Computed values

cuprite cuprous oxide, H interstitial defect, charge +1, atom: Cu with 2 O at 1.88 to 1.93 Å and 5 Cu at 2.40 to 2.50 Å, part of the defect
functional: PBEsol ΔSCF on r²SCAN geometries
remark: such values missed their lab check, which had only other elements
Cu 2p BE shift vs. pristine crystal: 0.93 eV

c-silicon, Cu interstitial defect neighboring Sn at a substitutional site, charge +1, atom: Cu with 9 Si at 2.43 to 2.78 Å and 1 Sn at 2.77 Å, part of the defect
functional: PBEsol ΔSCF on r²SCAN geometries
remark: such values missed their lab check, which had only other elements; one k-point can split like atoms by about 0.3 eV
Cu 2p core-level shift with respect to the copper interstitial in the +1 charge state: -0.07 eV